DFT results

HSEsol run on monoclinic ZrO2 (space group P2_1/c), Zr-site Pb (PbZr), lowest-energy configuration for each charge state (remark: not checked against measurements) finished: lowest principal value of the elastic dipole (positive if it expands the crystal) (charge 0) = 2.9 eV, middle principal value of the elastic dipole (positive if it expands the crystal) (charge 0) = 5.1 eV, highest principal value of the elastic dipole (positive if it expands the crystal) (charge 0) = 6.2 eV
HSE06 run on β-Si3N4, N-site S (SN), lowest-energy configuration for each charge state (remark: not checked against measurements) finished: lowest principal value of the elastic dipole (positive if it expands the crystal) (charge +1, Fermi level at the valence band top) = 9.9 eV, middle principal value of the elastic dipole (positive if it expands the crystal) (charge +1, Fermi level at the valence band top) = 22.5 eV, highest principal value of the elastic dipole (positive if it expands the crystal) (charge +1, Fermi level at the valence band top) = 22.5 eV
HSE06 run on alpha-BeO, complex of a vacancy on the Be sublattice and a H interstitial defect (V_{Be}–H_{i}), lowest-energy configuration for each charge state (remark: not checked against measurements) finished: lowest principal value of the elastic dipole (positive if it expands the crystal) (charge +1, Fermi level at the valence band top) = 1.6 eV, middle principal value of the elastic dipole (positive if it expands the crystal) (charge +1, Fermi level at the valence band top) = 3.7 eV, highest principal value of the elastic dipole (positive if it expands the crystal) (charge +1, Fermi level at the valence band top) = 9.9 eV
DD-r2SCAN run on 4H-SiC (space group P63mc), vacancy of C next to a vacancy of C, in its lowest form at each charge (remark: not checked against measurements) finished: lowest principal value of the elastic dipole (positive if it expands the crystal) (charge +1, Fermi level at the valence band top) = -23.7 eV, middle principal value of the elastic dipole (positive if it expands the crystal) (charge +1, Fermi level at the valence band top) = -1.0 eV, highest principal value of the elastic dipole (positive if it expands the crystal) (charge +1, Fermi level at the valence band top) = 13.1 eV
HSE06 run on wurtzite AlN (space group P63mc), Sb on N's site, in its lowest form at each charge (remark: not checked against measurements) finished: lowest principal value of the elastic dipole (positive if it expands the crystal) (charge 0) = 29.8 eV, middle principal value of the elastic dipole (positive if it expands the crystal) (charge 0) = 32.8 eV, highest principal value of the elastic dipole (positive if it expands the crystal) (charge 0) = 32.8 eV
DD-r2SCAN run on β-Ga2O3 (space group C2/m), complex of O-site C and Ga-site Si (CO–SiGa), lowest-energy configuration for each charge state (remark: not checked against measurements) finished: lowest principal value of the elastic dipole (positive if it expands the crystal) (charge -1, Fermi level at the valence band top) = 1.4 eV, middle principal value of the elastic dipole (positive if it expands the crystal) (charge -1, Fermi level at the valence band top) = 2.9 eV, highest principal value of the elastic dipole (positive if it expands the crystal) (charge -1, Fermi level at the valence band top) = 7.5 eV
DD-r2SCAN run on HfZrO4 (space group Pc), W on Hf's site next to a vacancy of Zr, an ordered alloy, in its lowest form at each charge (remark: the supercell may bias an open shell's anisotropy; not checked against measurements) finished: lowest principal value of the elastic dipole (positive if it expands the crystal) (charge -3, Fermi level at the valence band top) = 0.5 eV, middle principal value of the elastic dipole (positive if it expands the crystal) (charge -3, Fermi level at the valence band top) = 10.5 eV, highest principal value of the elastic dipole (positive if it expands the crystal) (charge -3, Fermi level at the valence band top) = 12.6 eV
HSE06 run on ZnO, Cu interstitial defect (Cu_{i}), minimum-energy geometry along the jump path (remark: a rival form or path lies close; not checked against measurements) finished: lowest principal value of the elastic dipole (positive if it expands the crystal) (charge +1, Fermi level at the valence band top) = 12.8 eV, middle principal value of the elastic dipole (positive if it expands the crystal) (charge +1, Fermi level at the valence band top) = 13.6 eV, highest principal value of the elastic dipole (positive if it expands the crystal) (charge +1, Fermi level at the valence band top) = 17.5 eV
r²SCAN run on cubic Y2O3 (space group Ia-3), N on O's site, in its lowest form at each charge (remark: the supercell may bias an open shell's anisotropy; not checked against measurements) finished: lowest principal value of the elastic dipole (positive if it expands the crystal) (charge 0) = 0.7 eV, middle principal value of the elastic dipole (positive if it expands the crystal) (charge 0) = 2.6 eV, highest principal value of the elastic dipole (positive if it expands the crystal) (charge 0) = 4.7 eV
DD-r2SCAN run on monoclinic HfO2 (space group P21/c), W on Hf's site, in its lowest form at each charge (remark: not checked against measurements) finished: lowest principal value of the elastic dipole (positive if it expands the crystal) (charge +2, Fermi level at the valence band top) = -13.7 eV, middle principal value of the elastic dipole (positive if it expands the crystal) (charge +2, Fermi level at the valence band top) = -5.4 eV, highest principal value of the elastic dipole (positive if it expands the crystal) (charge +2, Fermi level at the valence band top) = -2.9 eV
HSE06 run on Si, complex of a lattice vacancy and a H interstitial defect (V_{Si}–H_{i}), lowest-energy configuration for each charge state (remark: the spin is unsure) finished: lowest principal value of the elastic dipole (positive if it expands the crystal) (charge -1, Fermi level at the valence band top) = -7.4 eV, middle principal value of the elastic dipole (positive if it expands the crystal) (charge -1, Fermi level at the valence band top) = -7.4 eV, highest principal value of the elastic dipole (positive if it expands the crystal) (charge -1, Fermi level at the valence band top) = 0.7 eV
HSE06 run on c-In2O3, In-site Na (NaIn), lowest-energy configuration for each charge state (remark: not checked against measurements) finished: lowest principal value of the elastic dipole (positive if it expands the crystal) (charge 0) = -3.5 eV, middle principal value of the elastic dipole (positive if it expands the crystal) (charge 0) = 3.1 eV, highest principal value of the elastic dipole (positive if it expands the crystal) (charge 0) = 9.1 eV